* InAlP2 in P-4m2, #115, Ge substituting for Al: HSE06 d_NN(Ge–P) at q = +1 2.37 angstrom, displacement of Ge from the lattice site in charge state +1 0.00 angstrom, d_NN(Ge–P) at q = -1 2.51 angstrom, displacement of Ge from the lattice site in charge state -1 0.20 angstrom